First-principles data

BeZn4Te5 (Cm) | r²SCAN | strong-absorption onset (α = 10 μm⁻¹) 2.989 eV | reflectance at 589 nm 26.41 % | index of refraction at 589 nm 3.115 | extinction coefficient κ (λ = 589 nm) 0.003 | index of refraction at 193 nm 1.605 | extinction coefficient κ (λ = 193 nm) 2.547
iron oxide Fe3O4 (#38), boron substituting for oxygen (B_O) (site 2 of 3), sublattice concentration 1/24 | HSE (remark: doubtful: it includes the strain energy of another functional's geometry) | ΔE_sub 6.37 eV
Ni-Au-In-Co compound Ni10Au2In3Co (#47) | GGA-PBEsol | Co–neighbour distance averaged over the 12 closest atoms 2.564 Å
Zr-Nb-Cu compound Zr3NbCu2 (#123), neutral copper vacancy defect (v_Cu), cell size N_atoms = 24 | GGA-PBEsol | density of electronic states g(E) within roughly 0.4 eV on either side of the Fermi level 1.162 states/eV per atom
K2H2FeOF5 (#15), cesium substituting for potassium (Cs_K), sublattice concentration 1/8 | HSE (remark: doubtful: it includes the strain energy of another functional's geometry) | ΔE_sub 0.20 eV
yttrium molybdenum nitride YMoN3 (#15), vanadium substituting for molybdenum, sublattice concentration 1/8 | DSH | computed energy gap between occupied and unoccupied states 1.700 eV | total magnetic moment per cell 1 μ_B | maximum spin magnetic moment on a single atom 0.603 μ_B
strontium gold nitride Sr4Au2N (#139), (100) surface plane, thickness t = 12.6 Å | rev-vdW-DF2 | computed band gap E_g 0.00 eV
Y-Ti-Ga compound Y3TiGa12 (#123), neutral interstitial nitrogen (N_i), 32-atom simulation cell, with respect to the elemental phases | r²SCAN | formation enthalpy 0.53 eV
NaCrSe2 (P-3m1) | r²SCAN | maximum spin magnetic moment on a single atom 3.082 μ_B [experimental value: NaCrSe2 (R-3m): ordered moment = 2.3 μB (for Cr, neutron diffraction)]
Ir2RhNiAl4 (P4mm), neutral Ni-on-Ir antisite (8-fold site), 32-atom cell | r²SCAN | density of electronic states g(E) within roughly 0.4 eV on either side of the Fermi level 0.336 states/eV per atom
HfZrCS (#187), germanium substituting for carbon (Ge_C), sublattice concentration 1/8 | HSE | density of electronic states g(E) within roughly 0.4 eV on either side of the Fermi level 0.189 states/eV per atom
MgGa3 (Pm-3m), (111) surface, 4.8 Å film | HSE (remark: doubtful: it includes the strain energy of another functional's geometry) | γ_surf 0.53 J/m²